Computed values

r²SCAN run on monoclinic SrSO4 (strontium sulfate) (No. 14), T = 300 K finished: median free path of the heat carriers = 8.9 nm